Calculations on Sc replacing Hf near the interface of an amorphous HfO2 layer on amorphous SiO2 (distance to interface 2 = 0.0 Å, in a-HfO2, O coordination number 7) with HSE06 (remark: one site in one model; the glass itself may hold the carrier; involves a charge at which the stack's own anions bond to each other; this method missed its lab check) yield an Et − Ev (+1/-1), a-HfO2 of 0.72 eV, an EC − Et (+1/-1, a-HfO2) of 4.84 eV, an Et − Ev (+1/-1), a-SiO2 of 1.18 eV and an EC − Et (+1/-1, a-SiO2) of 6.29 eV.

With HSE06, we obtain for interstitial O near the a-HfO2/a-Al2O3 interface (at a depth of 3.1 Å in amorphous HfO2 from interface 1, bonded to 2 Hf + 1 O for q = +2 and to 3 Hf for q = -2) (remark: one site in one model; a metastable level; the glass itself may hold the carrier; not converged with the cell's size; this method missed its lab check) an Et − Ev (+2/+1), a-HfO2 of 0.95 eV, an EC − Et (+2/+1, a-HfO2) of 4.61 eV, an Et − Ev (+2/+1), a-Al2O3 of 1.11 eV and an EC − Et (+2/+1, a-Al2O3) of 4.32 eV.

With HSE06, we obtain for an In vacancy near the interface of HfO2 on In-terminated InAs(001) (0.2 Å into the InAs from interface 2, the lower cation-terminated (001) face of InAs against HfO2, at a site bonded to 2 As + 3 O) (remark: one site in one model; one charge is only metastable; includes a wider rearrangement of the stack; the carrier is trapped on other atoms nearby; the defect moves or rebonds away from this site; not converged with the cell's size; this method missed its lab check) an Et − Ev (0/-1), a-HfO2 of 1.97 eV and an EC − Et (0/-1, a-HfO2) of 3.58 eV.